Simulation summary

Q: What does DFT-LDA give for the tetragonal (P42/nmc) phase of HfO₂ doped with Y on 6.25% of cation sites, with 1.56% of the O sites vacant for charge compensation (clamped to the polar phase's (111) plane at +3% biaxial strain, in its own lowest orientation, one quasi-random Hf30Y2O63 cell) (remark: the same calculation in r2SCAN+rVV10 missed its lab check; the tetragonal cell is distorted, and is tetragonal only on average)?
A: The mean static permittivity (at fixed strain) is 26.4, the static permittivity normal to the film (at fixed strain, with its fourfold axis at about 55° to the film's normal) is 22.0, the lowest principal static permittivity (at fixed strain) is 19.9, the middle principal static permittivity (at fixed strain) is 26.4 and the highest principal static permittivity (at fixed strain) is 33.0.

Task: estimate the r2SCAN meta-GGA result for the tetragonal (P42/nmc) phase of Hf₀.₅Zr₀.₅O₂ doped with Gd on 6.25% of cation sites, with 1.56% of the O sites vacant for charge compensation (clamped to the polar phase's (111) plane at +1% biaxial strain, in its own lowest orientation, one quasi-random Hf15Zr15Gd2O63 cell) (remark: the same calculation in r2SCAN+rVV10 missed its lab check; the tetragonal cell is distorted, and is tetragonal only on average).
Answer: mean static permittivity (at fixed strain) 39.6, static permittivity normal to the film (at fixed strain, with its fourfold axis at about 55° to the film's normal) 37.2, lowest principal static permittivity (at fixed strain) 20.0, middle principal static permittivity (at fixed strain) 48.8 and highest principal static permittivity (at fixed strain) 50.1

Q: What does r2SCAN+rVV10 give for barium-doped Hf₀.₅Zr₀.₅O₂, monoclinic P21/c polymorph, 3.12% cation-site substitution, 1.56% of O sites vacant as compensation (clamped to the polar phase's (001) plane at -2% biaxial strain, in its own lowest orientation, one quasi-random Zr16Hf15BaO63 cell) (remark: not checked against measurements)?
A: The mean static permittivity (at fixed strain) is 18.0, the static permittivity normal to the film (at fixed strain, with its long axis along the film's normal and its twofold axis in the film's plane) is 15.8, the mean optical permittivity is 4.77, the lowest principal static permittivity (at fixed strain) is 15.3, the middle principal static permittivity (at fixed strain) is 19.1 and the highest principal static permittivity (at fixed strain) is 19.6.

Task: estimate the r2SCAN+rVV10 with PBEsol's Born charges and ε∞ result for Be-alloyed rock-salt MgO containing 2 Be in place of Mg per 16 formula units (one quasi-random cell, (111) film at +2% biaxial strain, space group P1, pseudocubic axes a ≤ b ≤ c, single domain at 0 K and fixed strain) (remark: this method missed its lab check; r2SCAN+rVV10 misses the rise in permittivity seen in real (Be,Mg)O films).
Answer: mean static permittivity 10.3, static permittivity normal to the film 10.1, static permittivity along a 9.97, static permittivity along b 10.0 and static permittivity along c 11.0

Q: What does DFT (PBEsol) give for tetragonal (P42/nmc) ZrO2 with Te on 12.5% of the cation sites (stress-free, one quasi-random Zr28Te4O64 cell) (remark: the same calculation in r2SCAN+rVV10 missed its lab check; the cell is held, and may deform if free)?
A: The mean static permittivity (at fixed strain) is 56.1, the lowest principal static permittivity (at fixed strain) is 24.0, the middle principal static permittivity (at fixed strain) is 62.5 and the highest principal static permittivity (at fixed strain) is 81.8.

Q: What does DFT (PBEsol) give for Si-doped tetragonal ZrO₂ (P42/nmc) with 12.5% of the cation sites substituted (stress-free, one quasi-random Zr28Si4O64 cell) (remark: the same calculation in r2SCAN+rVV10 missed its lab check; the tetragonal cell is distorted, and is tetragonal only on average)?
A: The mean static permittivity (at fixed strain) is 30.0, the lowest principal static permittivity (at fixed strain) is 19.7, the middle principal static permittivity (at fixed strain) is 33.3 and the highest principal static permittivity (at fixed strain) is 37.0.

Q: What does DFT (PBEsol) give for O-deficient orthorhombic Pca2_1 HfO₂ with uncompensated vacancies on 3.12% of the O sites ((111) film at +2% biaxial strain, Hf32O62 cell) (remark: not checked against measurements)?
A: The mean static permittivity (at fixed strain) is 24.8, the static permittivity normal to the film (at fixed strain) is 22.9, the mean optical permittivity is 5.54, the static permittivity along the long axis a (at fixed strain) is 21.7, the static permittivity along b (at fixed strain) is 27.5 and the static permittivity along the polar axis c (at fixed strain) is 25.3.

Q: What does HSE06 hybrid DFT give for dual cation-doped m-Hf₀.₅Zr₀.₅O₂ (P21/c) with Gd on 6.25% and Sc on 6.25% of cation sites and charge-compensating vacancies on 3.12% of O sites (stress-free, one quasi-random Hf14Zr14Gd2Sc2O62 cell)?
A: The mean static permittivity (at fixed strain) is 17.9, the lowest principal static permittivity (at fixed strain) is 15.3, the middle principal static permittivity (at fixed strain) is 18.3 and the highest principal static permittivity (at fixed strain) is 20.0.

Task: estimate the r2SCAN+rVV10 result for polar orthorhombic (Pca21) ZrO2 ((011) film at -1% biaxial strain) (remark: not checked against measurements).
Answer: mean static permittivity (at fixed strain) 24.3, static permittivity normal to the film (at fixed strain) 26.2, mean optical permittivity 5.07, static permittivity along the long axis a (at fixed strain) 20.7, static permittivity along b (at fixed strain) 26.2 and static permittivity along the polar axis c (at fixed strain) 26.0

Q: What does HSE06 hybrid DFT give for tetragonal (P42/nmc) HfO2 with La on 3.12% of the cation sites and Nb on 3.12% of the cation sites (stress-free, one quasi-random Hf30LaNbO64 cell) (remark: the same calculation in r2SCAN+rVV10 missed its lab check; the tetragonal cell is distorted, and is tetragonal only on average)?
A: The mean static permittivity (at fixed strain) is 28.3, the lowest principal static permittivity (at fixed strain) is 18.2, the middle principal static permittivity (at fixed strain) is 32.5 and the highest principal static permittivity (at fixed strain) is 34.2.

Task: estimate the r2SCAN meta-GGA result for polar o-Hf₀.₅Zr₀.₅O₂ with 18.8% of the cations replaced by Yb and 4.69% of the O sites left vacant as compensation (stress-free, one quasi-random Hf13Zr13Yb6O61 cell) (remark: the polar phase is strongly distorted).
Answer: mean static permittivity (at fixed strain) 24.5, static permittivity along the long axis a (at fixed strain) 21.3, static permittivity along b (at fixed strain) 24.8 and static permittivity along the polar axis c (at fixed strain) 27.5

Q: What does r2SCAN+rVV10 give for monoclinic HfO₂ (P21/c) with uncompensated O vacancies on 1.56% of O sites (clamped to the polar phase's (111) plane at 0% biaxial strain, in its own lowest orientation, Hf32O63 cell) (remark: not checked against measurements; the monoclinic phase is strongly distorted)?
A: The mean static permittivity (at fixed strain) is 23.7, the static permittivity normal to the film (at fixed strain, with its long axis at about 55° to the film's normal, its twofold axis at about 55° to the film's normal and the normal within its acute angle) is 19.7, the mean optical permittivity is 4.70, the lowest principal static permittivity (at fixed strain) is 15.0, the middle principal static permittivity (at fixed strain) is 21.8 and the highest principal static permittivity (at fixed strain) is 34.3.

Task: estimate the DFT (PBEsol) result for m-phase Hf₀.₅Zr₀.₅O₂ with P21/c symmetry (stress-free, one quasi-random Hf16Zr16O64 cell).
Answer: mean static permittivity (at fixed strain) 19.4, lowest principal static permittivity (at fixed strain) 15.9, middle principal static permittivity (at fixed strain) 20.1 and highest principal static permittivity (at fixed strain) 22.2

Task: estimate the DFT-LDA result for rutile TiO₂ with 2 Ti replaced by Al and 1 oxygen vacancy in a supercell of 16 formula units (lowest arrangement found, (101) film clamped to the lattice of SnO2, space group P1, the ideal rutile cell's axes, single domain at 0 K and fixed strain) (remark: the same calculation in r2SCAN+rVV10 missed its lab check; the rutile cell can't hold a distortion that may lower it; for one orientation of the dopants; undoped rutile TiO2 comes out much too soft).
Answer: mean static permittivity 107, static permittivity normal to the film 80.9, static permittivity along a 117, static permittivity along b 108 and static permittivity along c 96.9

Task: estimate the r2SCAN+rVV10 with PBEsol's Born charges and ε∞ result for the anatase phase of TiO₂ ((001) film at +1% biaxial strain, space group I41/amd, the ideal anatase cell's axes a ≤ b, single domain at 0 K and fixed strain) (remark: this method missed its lab check).
Answer: mean static permittivity 59.2, static permittivity normal to the film 27.3, static permittivity along a 75.1, static permittivity along b 75.1 and static permittivity along c 27.3

Q: What does HSE06 hybrid DFT give for P21/c ZrO₂ with 6.25% of the cations replaced by Te (stress-free, one quasi-random Zr30Te2O64 cell)?
A: The mean static permittivity (at fixed strain) is 20.0, the lowest principal static permittivity (at fixed strain) is 17.2, the middle principal static permittivity (at fixed strain) is 21.0 and the highest principal static permittivity (at fixed strain) is 21.8.